Relaxed structures from a DFT study of one Sc atom on free-standing monolayer h-BN with a 21.8° tilt boundary of pentagons and heptagons, with N-N bonds

They can include metastable forms and reference structures, such as a clean host or a free molecule. Learned potentials proposed many of the starting structures, and made any amorphous part.

A slab (B48N48Sc, net moment 1 μB), relaxed in r2SCAN+rVV10:
97
Lattice="13.253 0 0 0 19.338 0 0 0 14" pbc="T T F"
N 2.935 -0.001 5.68
N 9.547 0.004 5.655
N 11.785 0.723 5.811
B 3.795 1.106 5.823
B 10.41 1.113 5.78
B 3.803 18.23 5.796
B 10.413 18.236 5.781
N 11.783 18.635 5.792
B 1.542 0.011 5.941
B 8.159 0.003 5.946
N 5.168 0.715 5.873
N 5.172 18.625 5.858
N 9.923 2.4 6.031
N 3.319 16.936 6.014
N 0.963 1.363 6.088
N 7.592 1.363 6.111
B 6.183 1.684 6.108
B 12.804 1.686 6.068
N 3.3 2.393 6.06
N 9.928 16.949 6.062
B 6.187 17.657 6.106
B 12.795 17.681 6.101
N 0.969 17.979 6.085
N 7.595 17.98 6.12
B 1.873 2.523 6.197
B 8.499 2.524 6.198
B 1.9 16.822 6.201
B 8.503 16.822 6.224
N 5.687 3.058 6.309
N 12.312 3.06 6.279
B 4.274 3.403 6.341
B 10.899 3.406 6.316
B 4.286 15.933 6.329
N 5.695 16.28 6.307
N 12.316 16.291 6.333
B 10.894 15.943 6.37
N 1.403 3.856 6.483
N 8.03 3.856 6.492
B 13.244 4.131 6.538
N 1.406 15.489 6.515
N 8.035 15.489 6.526
B 6.618 4.131 6.556
B 6.624 15.21 6.575
B 13.24 15.195 6.588
N 3.793 4.718 6.665
N 10.419 4.719 6.654
B 2.357 4.92 6.732
B 8.983 4.921 6.731
N 3.797 14.622 6.681
N 10.421 14.626 6.699
N 12.776 5.471 6.839
B 2.366 14.416 6.764
B 8.985 14.422 6.768
N 6.149 5.471 6.85
B 4.744 5.781 6.911
B 11.37 5.781 6.903
B 4.748 13.558 6.931
B 11.368 13.551 6.927
N 6.153 13.87 6.87
N 12.773 13.85 6.851
N 1.878 6.227 7.089
N 8.504 6.227 7.09
B 0.456 6.524 7.133
B 7.083 6.525 7.137
B 0.456 12.803 7.143
N 1.879 13.111 7.109
N 8.506 13.113 7.116
N 4.28 7.119 7.213
N 10.906 7.118 7.21
N 4.282 12.22 7.231
N 10.905 12.214 7.226
B 7.085 12.814 7.158
B 2.852 7.249 7.379
B 9.479 7.249 7.378
N 6.599 7.876 7.436
N 13.226 7.875 7.435
B 5.19 8.261 7.402
B 11.816 8.26 7.4
B 5.191 11.075 7.412
B 11.815 11.071 7.405
N 6.6 11.461 7.448
N 13.226 11.454 7.437
B 2.854 12.086 7.393
B 9.478 12.086 7.397
N 4.641 9.668 7.54
N 11.266 9.666 7.537
N 2.368 8.49 7.821
N 8.994 8.49 7.82
B 0.97 8.835 7.76
B 7.596 8.837 7.76
B 3.2 9.666 7.766
B 9.826 9.666 7.766
B 0.97 10.494 7.762
B 7.596 10.497 7.767
N 2.368 10.842 7.823
N 8.994 10.842 7.829
Sc 0.493 16.972 8.345

A slab (B48N48Sc, net moment 1 μB), relaxed in r2SCAN+rVV10:
97
Lattice="13.253 0 0 0 19.338 0 0 0 14" pbc="T T F"
N 2.936 0 5.743
N 9.544 0.007 5.696
B 10.411 1.114 5.842
N 5.168 0.715 5.933
N 11.784 0.72 5.936
B 3.796 1.107 5.88
B 3.796 18.23 5.881
B 10.401 18.246 5.906
N 5.168 18.624 5.932
B 1.545 0.001 6.017
B 8.156 0.008 6.002
N 11.783 18.63 5.991
N 3.3 2.395 6.116
N 9.925 2.404 6.072
N 3.306 16.941 6.126
N 0.966 1.36 6.175
N 7.592 1.368 6.156
B 6.182 1.686 6.16
B 12.811 1.685 6.168
B 8.5 2.529 6.239
N 9.923 16.964 6.222
B 6.182 17.659 6.19
N 0.987 17.983 6.185
N 7.59 17.986 6.208
B 1.875 2.521 6.268
B 1.885 16.819 6.29
B 8.49 16.83 6.348
B 12.833 17.676 6.262
N 5.687 3.061 6.358
N 12.314 3.06 6.353
B 4.274 3.405 6.395
B 10.901 3.407 6.375
B 4.279 15.935 6.425
N 5.69 16.283 6.399
N 8.031 3.859 6.536
B 10.896 15.934 6.505
N 12.318 16.293 6.453
N 1.405 3.854 6.554
B 6.619 4.134 6.604
B 13.246 4.133 6.609
N 1.41 15.489 6.604
N 8.03 15.49 6.621
N 3.793 4.719 6.724
N 10.421 4.72 6.711
B 0.002 15.21 6.691
B 6.618 15.21 6.662
B 2.358 4.921 6.796
B 8.985 4.923 6.782
B 2.361 14.42 6.841
N 3.796 14.622 6.762
N 10.415 14.609 6.784
N 6.15 5.473 6.903
N 12.777 5.472 6.904
N 6.15 13.868 6.95
B 8.98 14.416 6.854
B 4.744 5.782 6.969
B 11.371 5.782 6.966
B 4.745 13.557 7.008
B 11.37 13.552 7.021
N 12.778 13.87 6.967
N 8.505 6.228 7.145
N 1.879 6.227 7.152
B 0.458 6.525 7.198
B 7.084 6.526 7.193
B 0.459 12.813 7.242
B 7.082 12.81 7.236
N 1.88 13.113 7.196
N 8.502 13.107 7.195
N 4.281 7.119 7.276
N 10.907 7.118 7.275
N 4.281 12.218 7.306
N 10.907 12.213 7.31
B 2.853 7.249 7.443
B 9.48 7.249 7.44
N 6.6 7.875 7.498
N 13.227 7.875 7.501
B 5.19 8.261 7.467
B 11.817 8.259 7.469
B 5.19 11.073 7.485
B 11.818 11.071 7.489
N 6.599 11.457 7.524
N 13.227 11.458 7.525
B 2.854 12.086 7.474
B 9.479 12.083 7.475
N 4.641 9.666 7.61
N 11.268 9.664 7.613
B 0.97 8.835 7.829
B 7.596 8.834 7.829
B 3.2 9.665 7.838
B 9.827 9.663 7.84
B 0.971 10.495 7.841
B 7.596 10.493 7.841
N 2.369 8.489 7.887
N 8.995 8.487 7.888
N 2.369 10.841 7.904
N 8.994 10.838 7.905
Sc 11.337 17.606 8.304

A slab (B48N48Sc, net moment 1 μB), relaxed in r2SCAN+rVV10:
97
Lattice="13.253 0 0 0 19.338 0 0 0 14" pbc="T T F"
N 2.948 -0.002 5.838
N 9.557 -0.001 5.988
B 3.803 1.105 5.982
B 3.803 18.231 5.989
B 1.554 -0.001 6.098
N 5.174 0.713 6.054
N 11.796 0.715 6.101
B 10.41 1.107 6.079
B 10.41 18.23 6.089
N 5.174 18.623 6.059
N 11.796 18.622 6.108
B 8.154 0 6.198
N 0.964 1.37 6.204
B 12.817 1.725 6.21
N 3.306 2.398 6.2
N 9.926 2.402 6.238
N 3.306 16.94 6.215
B 12.817 17.613 6.221
N 0.964 17.967 6.212
N 7.593 1.364 6.317
B 6.184 1.686 6.29
B 1.884 2.539 6.321
B 1.884 16.799 6.336
N 9.926 16.937 6.26
B 6.184 17.652 6.302
N 7.592 17.974 6.328
B 8.499 2.527 6.388
N 12.312 3.098 6.356
B 10.902 3.431 6.44
N 12.312 16.24 6.377
B 8.499 16.812 6.409
N 5.689 3.063 6.469
B 4.278 3.41 6.486
B 4.278 15.929 6.505
B 10.902 15.908 6.465
N 5.689 16.276 6.487
N 1.406 3.87 6.591
N 8.031 3.865 6.641
B 13.248 4.162 6.624
B 13.248 15.177 6.646
N 1.406 15.469 6.612
B 6.619 4.139 6.707
B 6.619 15.2 6.731
N 8.031 15.475 6.667
N 3.795 4.726 6.801
N 10.42 4.744 6.757
N 3.795 14.613 6.823
N 10.42 14.597 6.786
B 2.36 4.934 6.856
B 8.984 4.937 6.861
N 12.779 5.497 6.93
B 2.36 14.405 6.877
B 8.984 14.404 6.889
N 6.151 5.479 6.997
B 11.372 5.804 7.005
B 11.372 13.536 7.03
N 12.779 13.843 6.954
N 6.151 13.861 7.021
B 4.745 5.789 7.057
B 4.745 13.55 7.078
N 1.88 6.238 7.215
N 8.506 6.239 7.226
N 1.88 13.101 7.236
B 0.46 6.54 7.252
B 7.085 6.533 7.287
N 10.908 7.132 7.336
B 0.46 12.798 7.272
B 7.085 12.806 7.309
N 8.506 13.101 7.253
N 4.282 7.125 7.365
N 4.282 12.214 7.381
N 10.908 12.206 7.357
B 2.854 7.255 7.528
B 9.481 7.259 7.521
B 11.819 8.268 7.54
B 2.854 12.082 7.543
B 9.481 12.079 7.541
N 6.601 7.881 7.597
N 13.228 7.884 7.573
B 5.191 8.265 7.563
B 5.191 11.072 7.574
B 11.819 11.069 7.551
N 6.601 11.457 7.612
N 13.228 11.453 7.586
N 4.641 9.668 7.706
N 11.268 9.668 7.691
B 0.971 8.839 7.921
B 7.599 8.838 7.933
B 3.2 9.667 7.936
B 9.829 9.667 7.932
B 0.971 10.496 7.928
B 7.599 10.497 7.941
N 2.369 8.491 7.985
N 8.998 8.491 7.987
N 2.369 10.844 7.994
N 8.998 10.844 7.998
Sc 13.064 0.007 8.162

A slab (B48N48Sc, net moment 1 μB), relaxed in r2SCAN+rVV10:
97
Lattice="13.253 0 0 0 19.338 0 0 0 14" pbc="T T F"
Sc 11.739 19.163 4.849
N 2.922 0.004 7.044
N 9.543 0.005 6.979
B 10.393 18.207 6.975
N 11.789 0.724 7.101
B 10.39 1.112 7.137
N 11.795 18.62 7.085
N 5.157 0.718 7.218
B 3.785 1.111 7.17
B 3.785 18.236 7.175
N 5.157 18.628 7.222
B 1.53 0.002 7.295
B 8.148 0.001 7.28
N 9.915 16.939 7.338
B 12.814 1.7 7.421
N 3.293 2.398 7.408
N 3.294 16.949 7.411
B 12.817 17.641 7.397
B 6.175 17.659 7.441
N 7.586 17.98 7.432
N 0.957 1.365 7.46
N 7.585 1.358 7.473
B 6.174 1.683 7.459
N 9.917 2.383 7.453
B 8.495 16.818 7.525
N 0.96 17.981 7.466
B 1.871 2.527 7.557
B 8.488 2.516 7.587
B 10.889 15.939 7.642
N 5.681 16.285 7.647
N 12.308 16.284 7.609
B 1.872 16.819 7.556
N 5.681 3.058 7.662
N 12.308 3.053 7.657
B 4.269 3.407 7.689
B 10.893 3.398 7.711
B 4.27 15.938 7.682
N 1.398 3.857 7.845
N 1.398 15.487 7.832
N 8.025 15.491 7.84
N 8.024 3.849 7.872
B 6.611 4.13 7.916
B 13.241 4.133 7.906
B 6.614 15.213 7.897
B 13.24 15.209 7.875
N 3.788 4.721 8.015
N 10.415 4.71 8.037
N 3.788 14.624 8.006
N 10.414 14.63 7.998
B 2.353 4.925 8.083
B 8.977 4.916 8.106
B 2.353 14.42 8.071
B 8.978 14.425 8.074
N 6.144 5.472 8.203
N 12.77 5.469 8.201
B 4.739 13.561 8.249
B 11.364 13.564 8.24
N 6.145 13.873 8.191
N 12.77 13.872 8.175
B 4.739 5.785 8.259
B 11.365 5.78 8.266
N 1.872 6.231 8.435
N 8.499 6.226 8.447
N 1.872 13.113 8.421
N 8.5 13.118 8.429
B 0.452 6.528 8.48
B 7.078 6.527 8.487
N 4.275 12.222 8.547
N 10.902 12.225 8.543
B 0.451 12.817 8.463
B 7.079 12.819 8.474
N 4.275 7.123 8.555
N 10.902 7.12 8.557
B 2.847 7.255 8.718
B 9.474 7.253 8.722
B 5.185 8.267 8.737
B 11.811 8.266 8.733
B 5.185 11.08 8.732
B 11.811 11.081 8.725
B 2.847 12.091 8.708
B 9.474 12.093 8.709
N 6.594 7.88 8.774
N 13.22 7.88 8.769
N 6.595 11.466 8.767
N 13.22 11.466 8.759
N 4.636 9.673 8.868
N 11.262 9.673 8.861
N 8.99 8.498 9.149
B 0.964 8.844 9.086
B 7.591 8.844 9.089
B 3.194 9.674 9.092
B 9.821 9.674 9.088
B 0.963 10.504 9.082
B 7.591 10.504 9.085
N 2.362 10.849 9.146
N 8.99 10.85 9.143
N 2.362 8.498 9.151

A slab (B48N48Sc, net moment 1 μB), relaxed in r2SCAN+rVV10:
97
Lattice="13.253 0 0 0 19.338 0 0 0 14" pbc="T T F"
Sc 2.03 17.911 5.022
N 9.557 0 6.846
N 2.935 19.332 6.799
B 3.801 1.11 6.941
B 3.817 18.228 6.936
B 1.51 0.021 7.014
N 5.17 0.716 7.018
N 11.793 0.717 7.006
B 10.421 1.108 6.966
B 10.42 18.231 6.973
N 5.182 18.628 7.024
N 11.793 18.626 7.011
B 8.165 0 7.11
N 0.962 1.385 7.219
B 12.809 1.696 7.222
N 3.303 2.396 7.175
N 9.928 2.397 7.196
N 3.305 16.936 7.156
N 9.931 16.942 7.209
B 12.803 17.647 7.225
N 0.966 17.973 7.237
N 7.595 1.361 7.265
B 6.187 1.687 7.252
B 1.873 2.531 7.321
B 1.869 16.792 7.314
B 6.193 17.655 7.251
N 7.6 17.975 7.268
B 8.504 2.523 7.352
N 5.69 3.06 7.443
N 12.313 3.069 7.424
N 5.692 16.276 7.433
N 12.316 16.272 7.442
B 8.507 16.815 7.361
B 4.277 3.405 7.466
B 10.902 3.411 7.466
B 4.283 15.923 7.451
B 10.904 15.93 7.484
N 1.407 3.865 7.611
N 8.033 3.857 7.636
N 1.404 15.467 7.643
N 8.034 15.481 7.646
B 6.621 4.134 7.693
B 13.246 4.14 7.672
B 6.623 15.203 7.694
B 13.246 15.198 7.702
N 3.796 4.721 7.792
N 10.421 4.724 7.796
N 3.796 14.614 7.794
N 10.422 14.616 7.817
B 2.36 4.927 7.859
B 8.986 4.925 7.873
B 2.359 14.408 7.881
B 8.987 14.415 7.888
N 6.152 5.474 7.985
N 12.778 5.479 7.972
B 4.746 5.784 8.043
B 11.372 5.787 8.041
B 4.747 13.552 8.049
N 6.153 13.863 7.988
N 12.777 13.861 8.005
B 11.372 13.552 8.065
N 1.881 6.233 8.22
N 8.506 6.231 8.23
N 1.881 13.105 8.247
N 8.507 13.108 8.244
B 0.459 6.53 8.267
B 7.085 6.528 8.276
N 4.282 7.121 8.348
B 0.459 12.809 8.295
B 7.086 12.81 8.284
N 10.908 7.123 8.352
N 4.283 12.216 8.36
N 10.908 12.215 8.369
B 2.855 7.252 8.515
B 9.481 7.252 8.521
B 5.192 8.262 8.54
B 11.818 8.264 8.544
B 5.192 11.074 8.546
B 2.856 12.083 8.533
B 9.481 12.085 8.534
N 6.602 7.878 8.576
N 13.229 7.88 8.575
B 11.818 11.074 8.555
N 6.602 11.459 8.582
N 13.229 11.458 8.593
N 4.643 9.668 8.68
N 11.268 9.668 8.686
B 0.972 8.838 8.907
B 7.597 8.838 8.906
B 3.203 9.667 8.913
B 9.828 9.668 8.915
B 0.973 10.497 8.917
B 7.597 10.497 8.91
N 2.371 8.491 8.965
N 8.996 8.492 8.968
N 2.372 10.843 8.978
N 8.996 10.844 8.975

A slab (B48N48Sc, net moment 1 μB), relaxed in r2SCAN+rVV10:
97
Lattice="13.253 0 0 0 19.338 0 0 0 14" pbc="T T F"
Sc 13.039 0.012 5.057
N 2.951 0.002 6.628
B 1.505 0.002 6.703
N 9.555 0.002 6.78
B 3.792 18.239 6.844
N 11.805 0.724 6.908
B 3.792 1.101 6.854
B 10.408 1.113 6.899
B 10.408 18.227 6.887
N 11.805 18.616 6.9
N 5.17 0.714 6.976
N 5.17 18.626 6.97
B 8.158 0.001 7.074
N 3.303 2.399 7.11
N 3.303 16.939 7.091
N 0.964 17.957 7.142
N 0.964 1.382 7.153
N 7.595 1.356 7.248
B 6.179 1.677 7.229
B 12.834 1.714 7.229
N 9.93 2.388 7.196
N 9.93 16.95 7.17
B 12.834 17.624 7.214
B 6.179 17.661 7.216
N 7.595 17.981 7.235
B 1.882 2.529 7.286
B 1.882 16.809 7.267
B 8.499 16.823 7.331
B 8.499 2.514 7.354
N 5.689 3.054 7.43
B 4.273 3.397 7.441
B 4.273 15.94 7.418
N 5.689 16.283 7.407
N 12.313 16.276 7.446
N 12.313 3.06 7.471
B 10.903 3.4 7.5
B 10.903 15.937 7.472
N 1.409 3.852 7.63
N 1.409 15.484 7.604
N 8.033 15.491 7.624
N 8.033 3.845 7.653
B 0 4.132 7.71
B 6.618 4.123 7.696
B 0 15.204 7.683
B 6.618 15.213 7.67
N 3.796 4.711 7.795
N 10.421 4.708 7.837
B 2.362 14.419 7.847
N 3.796 14.625 7.768
N 10.421 14.627 7.805
B 2.362 4.917 7.874
B 8.984 4.912 7.898
B 8.984 14.423 7.867
N 6.152 5.465 7.988
N 12.78 5.467 8.011
B 4.745 5.774 8.044
B 4.745 13.562 8.019
B 11.374 13.56 8.047
N 6.152 13.871 7.961
N 12.78 13.868 7.983
B 11.374 5.775 8.075
N 1.882 6.224 8.236
N 8.506 6.221 8.242
N 1.882 13.113 8.21
N 8.506 13.115 8.214
B 0.462 6.524 8.286
B 7.084 6.52 8.275
N 4.283 7.116 8.343
N 4.283 12.222 8.323
N 10.909 12.222 8.342
B 0.462 12.813 8.263
B 7.084 12.816 8.251
N 10.909 7.115 8.364
B 2.857 7.249 8.512
B 9.48 7.248 8.521
B 5.192 8.26 8.52
B 11.819 8.261 8.539
B 5.192 11.078 8.508
B 11.819 11.077 8.526
N 6.601 11.463 8.542
B 2.856 12.089 8.492
B 9.48 12.09 8.499
N 6.601 7.875 8.558
N 13.229 7.877 8.574
N 4.644 9.67 8.646
N 13.229 11.462 8.559
N 11.27 9.67 8.661
N 2.373 8.495 8.943
N 8.995 8.495 8.94
B 0.974 8.841 8.885
B 7.597 8.841 8.873
B 3.204 9.671 8.877
B 9.828 9.67 8.88
B 0.974 10.5 8.877
B 7.596 10.5 8.864
N 2.373 10.847 8.931
N 8.995 10.846 8.928

A slab (B48N48Sc, net moment 1 μB), relaxed in r2SCAN+rVV10:
97
Lattice="13.253 0 0 0 19.338 0 0 0 14" pbc="T T F"
Sc 12.752 0.002 4.931
N 11.798 1.266 6.087
N 11.798 18.073 6.082
N 9.639 0.001 6.564
B 10.452 1.212 6.583
B 10.451 18.127 6.58
N 2.91 0 6.807
B 1.479 0 6.908
B 12.752 1.902 6.917
B 12.752 17.436 6.912
B 8.254 0 7.032
N 5.161 0.715 7.028
B 3.783 1.107 6.96
N 0.908 1.411 7.023
N 0.908 17.928 7.019
B 3.784 18.231 6.956
N 5.161 18.624 7.025
N 3.292 2.4 7.191
N 3.292 16.938 7.183
N 7.628 1.336 7.274
B 6.204 1.658 7.285
N 9.94 2.362 7.272
B 1.859 2.54 7.3
B 1.859 16.798 7.293
N 9.94 16.977 7.268
B 6.204 17.68 7.282
N 7.628 18.003 7.272
B 8.524 2.488 7.466
N 5.698 3.033 7.524
B 4.28 3.389 7.534
B 4.28 15.948 7.527
N 5.698 16.305 7.519
B 8.524 16.85 7.463
N 12.309 3.109 7.588
B 10.888 3.39 7.633
B 10.888 15.948 7.628
N 12.309 16.229 7.583
N 1.405 3.855 7.702
N 1.405 15.482 7.695
N 8.041 3.81 7.829
B 6.628 4.097 7.834
B 6.628 15.241 7.829
N 8.041 15.528 7.825
B 13.25 4.142 7.873
N 3.8 4.702 7.891
N 3.8 14.636 7.884
B 13.25 15.196 7.867
B 2.364 4.91 7.978
B 2.364 14.428 7.971
N 10.414 14.656 8.047
N 10.414 4.682 8.052
B 8.981 4.883 8.098
N 6.157 5.443 8.123
N 6.157 13.895 8.118
B 8.981 14.455 8.094
N 12.781 5.459 8.233
B 4.752 5.763 8.156
B 4.752 13.574 8.151
N 12.781 13.879 8.227
B 11.37 5.751 8.294
B 11.369 13.587 8.29
N 1.887 6.212 8.374
N 8.503 6.2 8.427
B 7.084 6.503 8.424
N 4.287 7.107 8.449
N 4.287 12.231 8.444
B 7.084 12.835 8.42
N 1.887 13.126 8.368
N 8.503 13.139 8.424
B 0.465 6.518 8.465
B 0.465 12.82 8.46
N 10.908 7.099 8.567
B 2.862 7.241 8.629
B 5.195 8.255 8.629
B 5.195 11.083 8.627
B 2.862 12.097 8.624
N 10.908 12.239 8.564
B 9.476 7.233 8.695
N 6.601 7.865 8.679
N 13.232 7.873 8.744
B 11.818 8.253 8.722
B 11.818 11.086 8.72
N 6.601 11.473 8.676
N 13.232 11.466 8.741
B 9.476 12.106 8.693
N 4.65 9.669 8.751
N 11.269 9.669 8.834
B 0.983 8.84 9.021
B 7.591 8.838 8.984
B 3.212 9.669 8.983
B 9.822 9.669 9.026
B 0.983 10.499 9.02
B 7.591 10.5 8.983
N 2.382 10.847 9.05
N 2.382 8.492 9.052
N 8.988 8.495 9.069
N 8.988 10.845 9.068

A slab (B48N48Sc, net moment 1 μB), relaxed in r2SCAN+rVV10:
97
Lattice="13.253 0 0 0 19.338 0 0 0 14" pbc="T T F"
N 2.936 19.333 5.746
N 9.543 19.326 5.7
N 5.168 0.71 5.932
B 3.796 1.104 5.879
B 10.401 1.088 5.904
B 3.795 18.227 5.887
B 10.41 18.22 5.851
N 5.168 18.619 5.939
N 11.784 18.614 5.943
N 11.782 0.705 5.991
B 1.545 19.333 6.02
B 8.155 19.326 6.006
N 3.306 2.393 6.12
N 3.3 16.94 6.128
N 9.924 16.931 6.084
N 7.59 1.348 6.206
N 0.986 1.352 6.183
B 6.181 1.676 6.187
N 9.923 2.371 6.215
B 6.182 17.649 6.169
B 12.811 17.649 6.176
N 0.966 17.975 6.182
N 7.592 17.967 6.165
B 12.833 1.659 6.259
B 1.885 2.516 6.284
B 8.49 2.506 6.342
B 1.875 16.814 6.28
B 8.499 16.806 6.251
N 12.318 3.043 6.445
N 5.689 3.053 6.392
B 4.278 3.4 6.417
B 4.274 15.931 6.409
B 10.901 15.928 6.389
N 5.687 16.275 6.371
N 12.314 16.275 6.365
B 10.896 3.401 6.495
N 1.409 3.846 6.596
N 8.029 3.846 6.611
B 6.618 15.202 6.618
B 13.246 15.203 6.623
N 1.405 15.481 6.568
N 8.031 15.476 6.551
B 0.002 4.126 6.683
B 6.618 4.126 6.653
N 3.793 14.617 6.739
N 10.42 14.616 6.726
N 3.796 4.714 6.753
N 10.415 4.726 6.775
B 2.361 4.916 6.832
B 8.98 4.92 6.844
B 2.358 14.415 6.811
B 8.984 14.412 6.797
N 6.15 5.468 6.94
N 6.15 13.863 6.918
N 12.777 13.864 6.919
N 12.778 5.466 6.958
B 4.745 5.779 7
B 11.37 5.784 7.013
B 4.744 13.553 6.984
B 11.371 13.554 6.98
N 1.88 6.223 7.188
N 8.502 6.229 7.186
B 0.459 6.523 7.235
B 7.082 6.525 7.228
B 0.457 12.81 7.212
B 7.084 12.81 7.207
N 1.878 13.108 7.167
N 8.505 13.107 7.16
N 4.281 7.117 7.3
N 10.907 7.122 7.304
N 4.28 12.216 7.288
N 10.907 12.217 7.287
B 2.854 7.248 7.468
B 9.478 7.252 7.469
N 6.599 7.877 7.519
N 13.227 7.876 7.522
B 5.189 8.261 7.483
B 11.818 8.264 7.487
B 5.19 11.074 7.475
B 11.817 11.076 7.477
N 6.6 11.459 7.508
N 13.227 11.46 7.511
B 2.853 12.086 7.455
B 9.479 12.086 7.452
N 4.641 9.668 7.613
N 11.268 9.67 7.616
B 0.971 8.839 7.841
B 7.595 8.84 7.84
B 3.2 9.668 7.841
B 9.827 9.67 7.843
B 0.97 10.498 7.836
B 7.596 10.499 7.835
N 2.369 8.492 7.902
N 8.994 8.495 7.903
N 2.368 10.844 7.895
N 8.995 10.846 7.896
Sc 11.337 1.734 8.3

A slab (B48N48Sc, net moment 1 μB), relaxed in r2SCAN+rVV10:
97
Lattice="13.253 0 0 0 19.338 0 0 0 14" pbc="T T F"
N 2.925 0 5.74
N 9.554 0 5.795
N 5.16 0.715 5.921
B 3.787 1.108 5.874
B 10.396 1.121 5.906
B 3.787 18.23 5.875
B 10.396 18.218 5.907
N 5.16 18.623 5.922
B 1.535 0 6.02
B 8.143 0 6.026
N 11.776 0.714 6.035
N 11.776 18.624 6.036
N 3.297 2.398 6.111
N 9.918 2.415 6.079
N 3.297 16.941 6.114
N 9.918 16.923 6.081
N 0.969 1.361 6.187
N 7.587 1.365 6.155
B 6.174 1.687 6.153
B 8.49 2.533 6.245
B 8.49 16.806 6.248
B 6.174 17.652 6.156
N 0.969 17.978 6.189
N 7.587 17.974 6.157
B 12.822 1.69 6.292
B 1.875 2.525 6.278
B 1.875 16.814 6.281
B 12.822 17.649 6.294
N 5.683 3.062 6.355
N 12.309 3.064 6.401
B 4.27 3.407 6.396
B 10.898 3.418 6.393
B 4.27 15.932 6.4
B 10.898 15.921 6.396
N 5.683 16.277 6.359
N 12.309 16.275 6.404
N 8.025 3.863 6.536
N 8.025 15.476 6.54
N 1.402 3.854 6.582
B 6.612 4.137 6.605
B 13.244 4.137 6.641
B 6.612 15.202 6.61
B 13.244 15.202 6.645
N 1.402 15.486 6.586
N 3.79 4.719 6.734
N 10.416 4.728 6.714
N 3.79 14.62 6.738
N 10.416 14.611 6.718
B 2.355 4.921 6.816
B 8.979 4.929 6.785
B 2.355 14.418 6.821
B 8.979 14.41 6.789
N 6.145 5.475 6.906
N 12.774 5.477 6.921
N 6.145 13.864 6.91
N 12.774 13.862 6.925
B 4.74 5.784 6.977
B 11.368 5.788 6.977
B 4.74 13.555 6.981
B 11.368 13.551 6.981
N 8.501 6.232 7.148
N 1.876 6.229 7.17
B 0.455 6.529 7.215
B 7.079 6.529 7.197
B 0.455 12.81 7.218
B 7.079 12.81 7.2
N 1.875 13.11 7.174
N 8.501 13.107 7.152
N 4.277 7.121 7.284
N 10.903 7.123 7.281
N 4.277 12.218 7.288
N 10.903 12.215 7.284
B 9.475 7.254 7.445
B 9.475 12.085 7.447
B 2.85 7.252 7.456
N 6.596 7.879 7.499
N 13.223 7.88 7.511
B 5.186 8.264 7.469
B 11.814 8.264 7.474
B 5.186 11.075 7.471
B 11.814 11.074 7.476
N 6.596 11.46 7.501
N 13.223 11.459 7.514
B 2.85 12.087 7.459
N 4.637 9.669 7.605
N 11.264 9.669 7.609
B 0.968 8.84 7.838
B 7.592 8.839 7.827
B 3.197 9.669 7.838
B 9.823 9.669 7.835
B 0.968 10.499 7.839
B 7.592 10.499 7.828
N 2.366 8.493 7.896
N 8.99 8.493 7.889
N 2.366 10.845 7.898
N 8.991 10.845 7.89
Sc 11.516 0.001 8.26

A slab (B48N48Sc, net moment 1 μB), relaxed in r2SCAN+rVV10:
97
Lattice="13.253 0 0 0 19.338 0 0 0 14" pbc="T T F"
N 2.369 8.493 5.063
N 8.991 8.494 5.063
B 0.971 8.839 5.118
B 7.593 8.839 5.129
B 3.2 9.669 5.121
B 9.824 9.669 5.117
B 0.971 10.499 5.117
B 7.593 10.499 5.129
N 2.369 10.845 5.06
N 8.991 10.845 5.063
N 11.266 9.669 5.337
N 6.598 7.875 5.447
N 13.226 7.877 5.433
N 4.641 9.669 5.352
N 6.598 11.463 5.448
N 13.226 11.462 5.432
B 2.853 7.249 5.498
B 9.477 7.248 5.487
B 5.188 8.26 5.484
B 11.816 8.261 5.466
B 5.188 11.078 5.483
B 11.816 11.077 5.466
B 2.853 12.089 5.495
B 9.477 12.09 5.488
N 10.906 7.116 5.644
N 10.906 12.222 5.645
B 0.458 6.525 5.726
B 7.081 6.521 5.734
N 4.279 7.116 5.667
N 4.279 12.222 5.665
B 0.458 12.814 5.724
B 7.081 12.817 5.735
N 1.878 6.225 5.777
N 8.503 6.222 5.769
N 1.878 13.114 5.775
N 8.503 13.116 5.771
B 11.37 5.777 5.937
B 11.371 13.561 5.939
N 6.148 5.466 6.024
N 12.776 5.469 6.003
B 4.742 5.776 5.968
B 4.742 13.563 5.966
N 6.148 13.872 6.023
N 12.776 13.869 6.003
B 2.358 4.919 6.141
B 8.981 4.913 6.114
B 2.358 14.42 6.138
B 8.981 14.424 6.116
N 3.792 4.713 6.219
N 10.418 4.709 6.176
N 3.792 14.626 6.217
N 10.418 14.628 6.179
B 6.614 4.124 6.314
B 13.249 4.133 6.303
B 6.614 15.214 6.315
B 13.249 15.205 6.304
N 8.03 3.846 6.357
N 1.405 3.854 6.384
N 1.405 15.484 6.383
N 8.03 15.492 6.36
N 12.309 3.061 6.539
B 10.899 3.4 6.51
B 10.899 15.937 6.515
N 12.309 16.276 6.542
N 5.685 3.055 6.58
B 4.27 3.398 6.571
B 4.27 15.941 6.569
N 5.685 16.283 6.579
B 1.878 2.53 6.725
B 8.495 2.515 6.653
B 1.878 16.809 6.723
B 8.496 16.823 6.656
N 7.591 1.356 6.755
B 6.175 1.677 6.775
B 12.83 1.714 6.776
N 9.926 2.388 6.812
N 9.926 16.95 6.818
B 12.83 17.624 6.778
B 6.175 17.661 6.775
N 7.592 17.981 6.756
B 8.154 0 6.923
N 0.96 1.382 6.853
N 3.3 2.399 6.9
N 3.3 16.939 6.898
N 0.96 17.956 6.851
N 5.166 0.713 7.024
N 5.166 18.625 7.023
N 11.801 0.723 7.092
B 3.789 1.1 7.15
B 10.404 1.112 7.103
B 3.789 18.238 7.149
B 10.404 18.226 7.106
N 11.801 18.615 7.095
N 9.552 0 7.217
B 1.502 0 7.297
N 2.949 0 7.371
Sc 13.035 0.006 8.94
